Crystal & Symmetry & Functional & Result \\
\hline
BrC$_2$Li$_3$ & #8 & AFQMC on cohesion (against r2SCAN) & auxiliary-field quantum Monte Carlo correction to the cohesive energy 0.06 eV atom⁻¹ \\
Al$_2$As$_4$BeGe$_2$ & #7 & r2SCAN+rVV10 & magnetic moment 0.0 μB per atom \\
Sr2SbI & R-3m & r2SCAN & shear modulus 15 GPa; elastic modulus 36 GPa \\
Co$_3$Nb$_5$ & #229 & PBEsol & maximum atomic magnetic moment μ$_{max}$ 1.20 μB; magnetisation μ$_{0M}$ 0.38 T; magnitude of the spin polarisation P at the Fermi energy 31 %; energy advantage of parallel spin alignment over the best alternative arrangement 15 meV per magnetic atom \\